triclinic Fe<sub>2</sub>O(SO<sub>4</sub>)<sub>2</sub>·7H<sub>2</sub>O in #2
functional: r2SCAN+U+rVV10
effective mass of holes at 19° to the c-axis: 7.8 m0
hole eff. mass (21° from bc-plane normal): 9.6 m0
effective hole mass at 10 degrees from the direction perpendicular to the a–c plane: 16 m0

monoclinic Zr<sub>2</sub>Au<sub>3</sub>Al<sub>2</sub> in #12
functional: r2SCAN meta-GGA
average Zr Bader charge: 1.48 e
average Au Bader charge: -1.75 e
average Al Bader charge: 1.15 e